Computed values

Within DFT (r2SCAN), neutral interstitial Te (Teᵢ) in ordered Mg₀.₅Cd₀.₅Te [P4̄m2] (cell size N_atoms = 32) is found to have a largest shift of a host atom of 1.398 Å. The (100) surface of TiSiO₄ [Pmn2₁] (5.6 Å thick film) was studied in DFT (PBEsol) (remark: doubtful: a label or description may not fit the structure that was computed), where its distance between the film's outermost nuclei equals 6.693 Å.